tetragonal Rb2SeO2F4 [#139] by HSE (remark: without LO-TO splitting) => top zone-centre optical mode 896 1/cm
rhombohedral Ti2SiN [#160] by r²SCAN => density 4.675 g/cc, average distance from each atom to its closest neighbor 2.221 Å, length of lattice vector a 2.957 Å, cell length c 19.39 Å, Si-site bond length averaged over the 12 nearest neighbours 2.806 Å
trigonal NaBaLaCl6 [#143] by r²SCAN+D3(BJ) (remark: doubtful) => harmonic mean of the directional hole effective masses 1.141 m0
triclinic ordered In0.5Ga0.25Al0.25Sb0.75As0.25 [#1] by GGA-PBEsol => polycrystalline P-wave velocity 3.991 km s⁻¹, vt (polycrystal) 2.213 km s⁻¹, Debye temperature from elastic constants 236.6 K
hexagonal La2O [#186] by HSE => formation energy -1.8 eV atom⁻¹
rhombohedral TlSnBr3 [#148] by rVV10 (remark: without LO-TO splitting) => top zone-centre optical mode 125 1/cm
orthorhombic WSi3C4 [#38] by r²SCAN => density of states within about 0.2 eV of the Fermi energy 0.268 states/eV per atom
trigonal Hf2TiSnC4 [#156] by GGA-PBEsol => calculated lowest direct band-gap energy E_dir 0.989 eV
orthorhombic Hf2SiN [#71] by r²SCAN => cell volume per atom 15 Å³/atom
tetragonal YScCu2O2S2 [#99] by SevenNet-0+D3(BJ) (machine-learned potential) (remark: doubtful: the cell is unstable against strain in DFT) => elastic stiffness constant C11 192.5 GPa, elastic stiffness constant C12 90.37 GPa, elastic stiffness constant C13 83.23 GPa, elastic stiffness constant C33 143.5 GPa, elastic stiffness constant C44 -2.61 GPa
rhombohedral ordered In0.25Al0.75P0.25Sb0.75 [#160] by HSE => calculated lowest direct band-gap energy E_dir 1.002 eV
cubic ScPtRhIn [#216] by MACE-MPA-0 (machine-learned potential) (remark: doubtful: the cell is unstable against strain in DFT) => elastic stiffness constant C11 133.7 GPa, elastic stiffness constant C12 143.3 GPa, elastic stiffness constant C44 82.57 GPa
orthorhombic CuSnSb2 [#65] by PET-MAD-S 1.6 (machine-learned potential) => cell volume per atom 24 Å³/atom
orthorhombic ordered CaMgAu2Al0.5Ga0.5 [#21] by r²SCAN => average distance from Ga to its 8 nearest neighbors 2.830 Å
Be2CdZnSe4 [P3m1] by r²SCAN+D3(BJ)-ATM (remark: without LO-TO splitting) => top zone-centre optical mode 549 1/cm
FrRb2I2Br [Cm] by GGA-PBEsol => cell volume per atom 49 Å³/atom
rhombohedral ordered Mg0.8Hg0.2S0.4Se0.6 [#160] by GGA-PBEsol => formation energy -1.1 eV atom⁻¹
hexagonal Ba2AgCuP2 [#187] by HSE => formation energy -0.8 eV atom⁻¹
trigonal RbMgSbCl6 [#149] by GGA-PBEsol => lowest zone-center optical phonon frequency (negative if imaginary) 31.19 1/cm, direction-averaged optical dielectric constant 3.045, n_avg (long-wavelength limit, mean over directions) 1.745, birefringence (ne − no) -0.168
cubic ordered RuAl0.25Ga0.75 [#229] by GGA-PBEsol => bulk modulus B0 228 GPa
MnIrBr6 [R-3] by vdW-DF-cx => calculated E_gap 0.0 eV
rhombohedral KBrF6 [#166] by DD-RSH-CAM => calculated E_gap 7.9 eV
monoclinic Cs2ZrCl4Br2 [#12] by r²SCAN => lowest zone-center optical phonon frequency (negative if imaginary) 34.86 1/cm, direction-averaged optical dielectric constant 3.027, n_avg (long-wavelength limit, mean over directions) 1.740
tetragonal Mn2RuAl3 [#123] by r²SCAN (remark: doubtful) => formation energy -0.5 eV atom⁻¹